DFT results

## Ga-Zn-O in the amorphous phase (Ga:Zn at. ratio 1:2), nearest metal to an H on metal at an O vacancy holding one H (charge -1; with two electrons trapped on metals)
LAK on r2SCAN geometries results
remark: such values missed their lab check; a learned potential made the glass; some sites may ionize in a larger cell; some sites include a lasting rearrangement of the glass; most sites are probably less stable than at charge +1
magnitude of the ⁶⁷Zn quadrupole coupling constant C_Q, averaged over 13 sites where the metal is Zn: 25.6 MHz
lower end of the range of ⁶⁷Zn C_Q magnitudes across 13 sites occupied by zinc: 7.2 MHz
largest absolute ⁶⁷Zn quadrupole coupling constant C_Q among 13 sites occupied by Zn: 56.2 MHz
spread (1 s.d.) in the absolute value of the nuclear quadrupole coupling constant C_Q of ⁶⁷Zn among 13 sites where the atom is zinc: 13.2 MHz
mean absolute ⁷¹Ga quadrupolar coupling constant C_Q over 10 sites where that atom is Ga: 21.7 MHz
⁷¹Ga nuclear quadrupole coupling constant C_Q (smallest absolute value, 10 sites with Ga in that position): 11.6 MHz